* trigonal Al3Cu2 (space group P-3m1), Sb_{Al} center (6-fold site), 1 out of 18: DFT-PBEsol (remark: doubtful) ΔE_sub 1.6 eV
* (100)-oriented orthorhombic HfRhSi surface (space group Pnma), film thickness 12.9 Å: DFT-PBEsol N(E) within ~0.2 eV of E_F 0.667 states/eV per atom
* (110)-oriented tetragonal Al2AuSc3 surface (space group P4/mmm), film thickness 4.8 Å: DFT-r2SCAN workfunction 3.4 eV
* tetragonal Ba3OSi (space group I4/mcm): MACE-MPA-0 (machine-learned potential) highest phonon frequency at q = 0 for the cell used in the calculation 269.7 cm-1
* triclinic Ga5In2Sb7 (space group P1), Si_{In} center, 1 out of 4: DFT-HSE06 calculated energy gap between occupied and unoccupied states 0.000 eV
* orthorhombic GePtSc (space group Pnma), neutral Pt_{i} center, 24 atoms per supercell: DFT (LDA) N(E) within ~0.4 eV of E_F 0.388 states/eV per atom
* W2Ru2Cu3Ni (space group Fmmm): PET-OMat-S (machine-learned potential) E_f 0.2 eV per atom
* hexagonal CrMo2N4V (space group P-6m2): DFT-HSE06 N(E) within ~0.2 eV of E_F 0.360 states/eV per atom
* hexagonal Co3Pd2 (space group P6_3/mmc): DFT-PBEsol second-order elastic constant C13 136.7 GPa, second-order elastic constant C33 380.4 GPa, second-order elastic constant C44 76.03 GPa, maximum atom-resolved spin moment 1.910 Bohr magnetons, isotropic Poisson ratio (VRH) 0.312
* trigonal Nb2Ta6Ti (space group P-3m1): rev-vdW-DF2 calculated band gap 0.0 eV
* orthorhombic Al3Ta5 (space group Fmmm), neutral V_{Al} center (9-fold site), 32 atoms per supercell: rev-vdW-DF2 N(E) within ~0.4 eV of E_F 0.576 states/eV per atom
* tetragonal Bi2O6W (space group P4_2/mnm): HISS calculated largest spacing between adjacent energy levels near the Fermi level 2.802 eV, calculated energy gap between occupied and unoccupied states 2.802 eV
* 2H-MoSe2 (space group P6_3/mmc), Pd_{Mo} center, 1 out of 8: DFT-PBEsol (remark: doubtful: it includes the strain energy of another functional's geometry) ΔE_sub 3.3 eV
* trigonal Al6NiRh3 (space group P3m1): PET-OMat-S (machine-learned potential) lowest zone-center optical phonon frequency (negative if imaginary) 79.93 cm-1
* tetragonal InTe (space group I4/mcm), Y_{In} center (4-fold site), 1 out of 16: TM (remark: doubtful: it includes the strain energy of another functional's geometry) ΔE_sub -2.1 eV
* Cs2LiAgBrCl3 (space group Pmm2): vdW-DF-cx (remark: doubtful: it includes the strain energy of another functional's geometry) E_f -1.8 eV per atom
* monoclinic Al3As2In2P3 (space group Cm): DFT-HSE06 E_f -0.5 eV per atom
* Ta2Si (space group Pnma): PET-OMat-S (machine-learned potential) mean atomic volume 16 A^3/atom
* (10-10)-oriented rhombohedral SiTi5 surface (space group R32), film thickness 4.3 Å: DFT-HSE06 N(E) within ~0.2 eV of E_F 0.716 states/eV per atom
* tetragonal AsCaNNi (space group P4/nmm): PBEsol+DMFT calculated band gap 0.0 eV
* (10-10)-oriented hexagonal CoNbP surface (space group P-62m), film thickness 20.8 Å: HISS N(E) within ~0.2 eV of E_F 0.489 states/eV per atom
* trigonal CoZnZr (space group P31m), Au_{Co} center (9-fold site), 1 out of 9: DFT-PBEsol N(E) within ~0.4 eV of E_F 0.822 states/eV per atom, spin polarization near the Fermi level -2.57 %, maximum atom-resolved spin moment 0.348 Bohr magnetons
* orthorhombic BiIn5Mg2 (space group Pbam): PET-MAD-S 1.6 (machine-learned potential) E_f 0.0 eV per atom
* hexagonal Ge3LaPt6Si (space group P-6m2), Ni_{Pt} center (11-fold site), 1 out of 18: DFT-PBEsol ΔE_sub 0.4 eV
* monoclinic AsClCo2O4 (space group P2_1/m), Si_{As} center, 1 out of 4: HISS (remark: doubtful) calculated largest spacing between adjacent energy levels near the Fermi level 1.862 eV
* cubic B3CsH3 (space group Fm-3m), neutral V_{Cs} center, 28 atoms per supercell: DFT-PBEsol net spin magnetic moment per cell 1 Bohr magnetons, maximum atom-resolved spin moment 0.084 Bohr magnetons
* (10-10)-oriented hexagonal B6Nb2Sc surface (space group P6/mmm), film thickness 18.6 Å: DFT-PBEsol surface formation energy 3.9 J/m²
* monoclinic Pd2Pt4V (space group C2/m): DFT-HSE06 N(E) within ~0.2 eV of E_F 0.677 states/eV per atom
* monoclinic C3Ge8Si5 (space group Cm), As_{Si} center (site 1 of 5), 1 out of 15: DFT (LDA) N(E) within ~0.4 eV of E_F 0.165 states/eV per atom
* Hf8Al (space group I4/mmm), (101) surface, 7.8 Å film: DFT-PBEsol workfunction 3.7 eV
* triclinic BiSb3Se4Te2 (space group P1), P_{Sb} center (site 2 of 3), 1 out of 9: DFT (LDA) (remark: doubtful: it includes the strain energy of another functional's geometry) ΔE_sub 0.7 eV
* Bi2F8Ni, nanosheet: DFT-PBEsol electron affinity χ 6.1 eV